Within DFT-HSE06, CoAgCu2 [R3m] (remark: doubtful: it includes the strain energy of another functional's geometry) is found to have an E<sub>form</sub> of 0.15 eV/atom.